Simulation summary

Calculations on the reaction Ru(tmm)(CO)3 → Ru(tmm)(CO)2* + CO (Ru(tmm)(CO)3 = tricarbonyl(trimethylenemethane)ruthenium) at a full inhibitor layer of butanoic acid (bound by nPrCOOH + OH* → C4H7O2* + H2O; 0.7 per nm²) on methylated amorphous SiO2 (a model of SiOCH), with 2.8 Si-CH3 and 1.4 OH per nm² (1.45 nm² cell, gas at 10 Pa) with transition-state theory on r2SCAN+rVV10 (remark: not checked against measurements; an unconfirmed saddle; one patch of a glass that a learned potential made; the slab may have a lower form; with estimated vibrations) yield an E_a(from adsorbed state, 250 °C) in the Arrhenius rate law of 1.73 eV, a log10 of the prefactor of the reaction from the adsorbed state in s⁻¹ at 250 °C of 13.1, a decadic logarithm of the rate coefficient in s⁻¹ for reaction out of the adsorbed state at 250 °C of -3.6, a log10 of the rate constant of the reverse reaction in s⁻¹ at 250 °C of 9.5 and a log10 of the reactive sticking coefficient at 250 °C of -16.8.